the gas-phase reaction La(OtBu)3 + H2O → La(OH)(OtBu)2 + tBuOH was studied in ωB97M(2)//PBE0-D3(BJ) (remark: not checked against measurements), where its reaction enthalpy at 298 K equals 11.2 kJ/mol.
An O atom (bonded to 1 In and 2 Ga at 1.84 to 2.15 Å) in amorphous InGaZnO4 quenched at 3 K/ps (defect-free, melt-quenched sample 2) was studied in r2SCAN meta-GGA (remark: such values missed their lab check; a learned potential made the glass), where its quadrupole coupling C_Q of ¹⁷O equals 5.08 MHz and its field-gradient asymmetry η equals 0.53.
Within a collision-limit estimate on PBE0-D3(BJ), the gas-phase reaction VBr → V + Br (remark: not checked against measurements; a ground state's spin is unsure) is found to have a log10 of an upper bound on the high-pressure rate constant in s⁻¹ (200 °C) of -29.3, a log10 of an upper bound on the high-pressure rate constant in s⁻¹ (300 °C) of -21.7 and a log10 of an upper bound on the high-pressure rate constant in s⁻¹ (400 °C) of -16.3.
Within r²SCAN+rVV10, tetragonal (P42/nmc) Hf0.25Zr0.75O2 with Ge on 3.12% of the cation sites (stress-free, one quasi-random Zr24Hf7GeO64 cell) (remark: this method missed its lab check) is found to have a mean static permittivity (at fixed strain) of 46.0, a lowest principal static permittivity (at fixed strain) of 18.7, a middle principal static permittivity (at fixed strain) of 59.4 and a highest principal static permittivity (at fixed strain) of 60.1.
Mo(CH2CHCHCH2)3 (g) + 3 CH3CH2OH (g) = Mo (s) + 3 CH3CHO (g) + 6 C2H4 (g) was studied in rev-vdW-DF2 (remark: this method missed its lab check, putting depositions too far uphill), where its electronic reaction energy equals 2.85 eV, its reaction free energy with each gas at 1 bar (200 °C) equals -1.89 eV, its reaction free energy with each gas at 1 bar (300 °C) equals -2.77 eV and its reaction free energy with each gas at 1 bar (400 °C) equals -3.63 eV.
the splitting of a free TaCl4(OSiH3) molecule into neutral TaCl3(OSiH3) and Cl fragments was studied in ωB97M-V//ωB97X-D3(BJ) (remark: not checked against measurements), where its bond dissociation energy at 0 K equals 3.78 eV.
Within ωB97M-V//ωB97X-D3(BJ), the gas-phase dissociation SiH2(NMe3) → SiH2 + NMe3 (remark: not checked against measurements) is found to have a bond dissociation energy at 0 K of 1.36 eV.
Within ωB97M-V//ωB97X-D3(BJ), gaseous MoCl5(OH) (name: pentachloro(hydroxo)molybdenum) is found to have a Mo 4d share of the extra electron's orbital in the relaxed anion of 60 %, a Cl 3p share of the extra electron's orbital in the relaxed anion of 36 % and a root-mean-square radius of the extra electron's orbital in the relaxed anion of 1.8 Å.
Within ωB97X-D3(BJ), gaseous SiCl(SH) (name: chloro(sulfanyl)silicon) is found to have a harmonic wavenumber (mode 1 of 6 in ascending order) of 189 cm-1, a harmonic wavenumber (mode 2 of 6 in ascending order) of 410 cm-1, a harmonic wavenumber (mode 3 of 6 in ascending order) of 520 cm-1, a harmonic wavenumber (mode 4 of 6 in ascending order) of 533 cm-1, a harmonic wavenumber (mode 5 of 6 in ascending order) of 777 cm-1 and a harmonic wavenumber (mode 6 of 6 in ascending order) of 2739 cm-1.
a substrate-free HfO2 film with a thickness of 8 cation layers, cut parallel to the (110) plane of the polar Pca21 crystal (polar c axis, coverage of 3 HCl per 36 Å² on each face) was studied in PBEsol on r²SCAN+rVV10 geometries (remark: not checked against measurements), where its surface energy (mean of both faces, relative to the crystal and free HCl at 0 K) equals -0.33 J/m2, its energy relative to the bulk monoclinic (P21/c) phase and free HCl at 0 K equals -32.6 meV per cation, its energy of the crystal that it was cut from relative to the bulk monoclinic (P21/c) phase equals 60.0 meV per cation and its energy change from the bare film (per HCl taken up, negative if favorable) equals -1.524 eV.
The reaction PH3(g) → PH2* + H* (dissociative adsorption) at neighbouring atoms of two dimers in one row (bare Si and bare Si) on clean Si(001) 2×1 (2.36 nm² supercell) was studied in HSE06-D3(BJ)//r²SCAN+rVV10 (remark: not checked against measurements; the path was followed in a higher electronic state), where its reaction energy (from the separated reactants to the product) equals -2.24 eV.
Within optB88-vdW//r²SCAN+rVV10, the reaction [CHO2]* + Hf(NMe2)4 → NMe2* + [CHO2]Hf(NMe2)3 (Hf(NMe2)4 = tetrakis(dimethylamido)hafnium) at a full inhibitor layer of HCOOH (bound by HCOOH + OH* → CHO2* + H2O; 4.1 per nm²) on amorphous SiO2 with 4.1 OH per nm² (1.45 nm² cell) (remark: not checked against measurements; one patch of a glass that a learned potential made; the slab has a lower form) is found to have a reaction energy (from the separated reactants to the adsorbed products) of -1.96 eV and a reaction energy (from the separated reactants to the separated products) of -1.09 eV.